When C₂Ti₃ MXene [P6₃/mmc, No. 194] (at 4 GPa) is calculated with DFT (PBEsol) (remark: doubtful), the density of states N(E) averaged over approximately EF ± 0.2 eV is 0.277 states/eV per atom. When B2 nickel monoaluminide is calculated with DFT (PBE), the density of states N(E) averaged over approximately EF ± 0.2 eV is 0.411 states/eV per atom and the Fermi velocity averaged over the Fermi surface is 7.378 10⁵ m/s.